First-principles data

Formula; Space group; System; experiment; Functional; Remark; Result
Mg2Mn2B; Cmcm; -; -; DFT-PBE; -; mean atomic volume 13.8 Å³/atom
rhombohedral indium gallium phosphide In3GaP4; R3m, no. 160; +3% strain applied along the [0001] axis; -; DFT (LDA); -; average electron effective mass 0.04 mₑ
CoFe; Cmmm; +4.5% uniaxial strain along [100]; unstrained CoFe (Pm-3m): saturation moment per atom 2.5 μB (0 K); DFT-PBE; -; magnetization M 2.18 μ_B/atom
zirconium tin selenide ZrSnSe4; -; sheet; -; DFT-PBEsol; -; "a-axis length 3.712 Å; cell parameter along the b axis 6.671 Å; mean nearest-neighbour distance 2.682 Å; thickness excluding van der Waals radii 3.197 Å; minimum first-shell distance around Zr 2.673 Å; longest Zr–X distance (X = first-shell neighbor) 2.711 Å"
LiNb2AgO6; R32; +2% uniaxial strain along [0001], other dimensions held; -; DFT-PBE; -; "strain-induced change in total energy 3.507 meV/atom; σ_uniaxial (tensile > 0) 4.715 GPa"
Pd3AgCoIn; P3m1; -; -; SCAN; doubtful: it includes the strain energy of another functional's geometry; ΔE_f -0.11 eV atom⁻¹
orthorhombic PdMg4 intermetallic; Ccce, no. 68; -; -; rev-vdW-DF2; -; N(E) within ~0.2 eV of E_F 0.418 states/eV per atom
orthorhombic titanium tantalum vanadium silicide Ti2TaVSi4; Pmmm, no. 47; uniaxial [010] strain of +1.5%, laterally clamped; -; DFT-r2SCAN; -; "N(E) within ~0.2 eV of E_F 0.480 states/eV per atom; strain-induced change in total energy 1.649 meV/atom; σ_uniaxial (tensile > 0) 2.665 GPa"
fluorite TiO2; Fm-3m; -; TiO2 (anatase, I41/amd): electron mass 1 m_e (approximate); DFT (LDA); -; average electron effective mass 0.63 mₑ
HfSSe; P3m1; +1.5% biaxial strain in the (0001) plane; -; PBE+D3(BJ); -; out-of-plane strain ε_⊥ for the (0001) orientation -0.628 %
tetragonal hafnium zirconium sulfide HfZr3S8; P-4m2, no. 115; under 6 GPa; -; GFN1-xTB (tight binding); -; mean atomic volume 19.4 Å³/atom
trigonal Co3Pd4Sn4 intermetallic; P3m1, no. 156; -; -; DFT-PBEsol; -; "mass per unit volume 10.31 g/cm3; mean nearest-neighbour distance 2.579 Å; a-axis length 4.316 Å; unit cell dimension c 10.75 Å; average distance from the Pd site to the atoms in its nearest-neighbour shell 2.813 Å"